DFT results

formula, space group, method, r2SCAN overall share of conduction-band-edge spins along a single axis [%], r2SCAN VBM valley splitting [meV]
O4PoTe, Pca21, r2SCAN with spin-orbit coupling, 99, 57